PBEsol predicts that MgSSnTe (P4/mmm, #123) has an E_form of -0.6 eV/atom.
PET-OMAD-S (machine-learned potential) gives AsBrNaY (R3m, #160) (+2% (0001) biaxial strain, out-of-plane dimension fixed) an E_strained − E_unstrained of 6.000 meV atom⁻¹ and a half-trace of the in-plane stress tensor (compression negative) of 1.671 GPa.
rSCAN predicts that a 2D form of Se8TiWZr2 (remark: doubtful: the average over energy may be far from the value at the Fermi level itself, and can even change the other way) has a density of states within about 0.2 eV of the Fermi energy of 0.508 states/eV per atom.
PBE gives CoNi2Si6 (Immm, #71) (biaxial ε∥ = -1.6%, (001) plane) a density of states within about 0.2 eV of the Fermi energy of 0.135 states/eV per atom.
r²SCAN predicts that C15 CaIr2 (Fd-3m) has a density of states within about 0.2 eV of the Fermi energy of 0.902 states/eV per atom.
LDA predicts that NSc (P63/mmc, #194) (+1.5% (0001) biaxial strain, out-of-plane dimension fixed) has an average nearest-neighbor distance ⟨dNN⟩ of 2.145 Å, a shortest Sc–neighbor distance in the first coordination shell of 2.145 Å and a maximum first-shell Sc–neighbour separation r_max of 2.207 Å.
PBEsol predicts that InNb6Pb (Pm-3, #200) has a V/N of 18 A^3/atom.
PBE gives Fe2MnPd (P-6m2, #187) (remark: doubtful) an E_form of 0.1 eV/atom.